Calculated properties

Calculations on an O atom (bonded to 1 In, 1 Ga and 2 Zn; 3.33 Å from the defect) at interstitial H (charge -1; as H on metal; nearest metals Zn at 1.6 Å, Zn at 1.7 Å, In at 3.2 Å, In at 3.4 Å and Zn at 3.4 Å) in a-InGaZnO4 (low density, 5.53 g/cc) with LAK on r2SCAN geometries (remark: such values missed their lab check; a learned potential made the glass; usually not the lowest form at this charge) yield a ¹⁷O C_Q of 1.36 MHz.